DFT results

According to r2SCAN, an InHfCu2(331) slab [No. 225] has a surface energy of 1.61 J/m².